Computed values

crystal  case  theory  remark  V(r = 1.6 Å) [eV]
an isolated pair of neutral N and Pd atoms  lowest electronic state found, relative to the separate atoms  scalar-relativistic CCSD(T)  not checked against measurements  -1.320